Calculated properties

## BaSr4Ca8 in C2/m, (100) surface, 18.9 Å film
DFT-PBEsol results
specific surface energy: 0.53 J/m²

## Ga4AlSb5 in I-4, (100) surface, 14.5 Å film
DFT-HSE06 results
remark: doubtful: it includes the strain energy of another functional's geometry
specific surface energy: 0.76 J/m²

## Ti2Nb3N5 in C2/m, (010) surface, 6.5 Å film
PET-MAD-S 1.6 (machine-learned potential) results
remark: doubtful: the cell's symmetry or starting geometry may have kept it from a lower structure
specific surface energy: 1.10 J/m²

## TaNbCo in Fmmm, (110) surface, 4.3 Å film
r2SCAN+rVV10 results
remark: doubtful: it includes the strain energy of another functional's geometry
specific surface energy: 3.05 J/m²

## orthorhombic SrAu2SiSe4(100) in I222, 13.1 Å film
PBEsol+D3 results
remark: doubtful: it includes the strain energy of another functional's geometry
specific surface energy: 0.79 J/m²

## hexagonal YbZnSn(10-10) in P6_3mc, 11.9 Å film
optPBE-vdW results
remark: doubtful: it includes the strain energy of another functional's geometry
specific surface energy: 1.22 J/m²

## tetragonal IrPdZnSn(100) in I-4m2, 10.3 Å film
r2SCAN+SOC results
remark: doubtful: it includes the strain energy of another functional's geometry
specific surface energy: 1.23 J/m²

## tetragonal NiTaO4(110) in I4_1md, 9.3 Å film
SOGGA results
remark: doubtful: it includes the strain energy of another functional's geometry
specific surface energy: 0.99 J/m²

## Ti3V in Cmcm, (110) surface, 10.8 Å film
SCAN+rVV10 results
remark: doubtful: it includes the strain energy of another functional's geometry
specific surface energy: 2.36 J/m²

## monoclinic IrTe5(010) in C2/m, 8.1 Å film
DFT-HSE06 results
remark: doubtful: it includes the strain energy of another functional's geometry
specific surface energy: 0.61 J/m²

## scheelite-type BaMoO4(001) in I4_1/a, 6.3 Å film
HISS results
remark: doubtful: it includes the strain energy of another functional's geometry
specific surface energy: 0.37 J/m²

## tetragonal IrPt4Pd3(100) in I4/mmm, 9.7 Å film
DFT (LDA) results
remark: doubtful: it includes the strain energy of another functional's geometry
specific surface energy: 2.68 J/m²

## UIr3 in Pm-3m, (111) surface, 11.6 Å film
LDA+SOC results
specific surface energy: 2.53 J/m²

## cubic CdO(111) in Pm-3n, 5.4 Å film
DFT-r2SCAN results
specific surface energy: 0.68 J/m²
expt.: CdO (Fm-3m): mean surface energy = 0.5 J/m² (rough surface enthalpy from heat of dissolution of powder, heat of solution calorimetry)

## TiCrMnAl in F-43m, (110) surface, 8.4 Å film
MACE-MPA-0 (machine-learned potential) results
specific surface energy: 1.93 J/m²

## NbSi in P213, (001) surface, 5.0 Å film
DFT-HSE06 results
remark: doubtful: it includes the strain energy of another functional's geometry
specific surface energy: 2.05 J/m²

## In5As2Sb3 in Imm2, (010) surface, 11.2 Å film
PBEsol+D3 results
remark: doubtful: it includes the strain energy of another functional's geometry
specific surface energy: 0.60 J/m²

## Ti5Ru4Rh in P4/mmm, (101) surface, 12.0 Å film
BEEF-vdW results
remark: doubtful: it includes the strain energy of another functional's geometry
specific surface energy: 2.80 J/m²

## tetragonal Mg3Si2(100) in P4_32_12, 7.8 Å film
DFT-r2SCAN results
specific surface energy: 0.71 J/m²

## tetragonal La6AgGa(100) in I4/mmm, 13.3 Å film
DFT-HSE06 results
remark: doubtful: it includes the strain energy of another functional's geometry
specific surface energy: 0.68 J/m²

## double perovskite Ba2CdTeO6(110), 11.8 Å film
r2SCAN+D3(BJ)-ATM results
specific surface energy: 1.26 J/m²

## tetragonal Sc5Pd4Zn(110) in P4/mmm, 6.9 Å film
PET-OMat-S (machine-learned potential) results
specific surface energy: 1.14 J/m²

## CsHO in Pnma, (100) surface, 8.8 Å film
r2SCAN+rVV10 results
specific surface energy: 0.35 J/m²

## tetragonal CoAuSn4(101) in P4/mmm, 14.8 Å film
DFT-HSE06 results
remark: doubtful: it includes the strain energy of another functional's geometry
specific surface energy: 0.51 J/m²

## rhombohedral Ca4Pt3(10-11) in R-3m, 12.4 Å film
MACE-MPA-0 (machine-learned potential) results
specific surface energy: 0.71 J/m²

## NiB in Pnma, (010) surface, 8.9 Å film
BEEF-vdW results
remark: doubtful: it includes the strain energy of another functional's geometry
specific surface energy: 2.58 J/m²

## orthorhombic MgSc6Ir5(001) in Immm, 20.6 Å film
DFT-r2SCAN results
specific surface energy: 1.87 J/m²

## hexagonal MnSn(10-11) in P6/mmm, 4.2 Å film
PBEsol+SOC results
remark: doubtful: it includes the strain energy of another functional's geometry
specific surface energy: 1.53 J/m²

## Sc3Rh2Al in P4/mmm, (110) surface, 6.8 Å film
DFT-HSE06 results
remark: doubtful: it includes the strain energy of another functional's geometry
specific surface energy: 1.62 J/m²

## tetragonal CsAuH3(100) in I4/mmm, 9.3 Å film
DFT-HSE06 results
specific surface energy: 0.12 J/m²

## rutile SnO2(101), 10.7 Å film
SCAN results
remark: doubtful: it includes the strain energy of another functional's geometry
specific surface energy: 1.82 J/m²

## Rb2PbO3 in Pnma, (110) surface, 7.9 Å film
DFT (LDA) results
remark: doubtful: it includes the strain energy of another functional's geometry
specific surface energy: 0.55 J/m²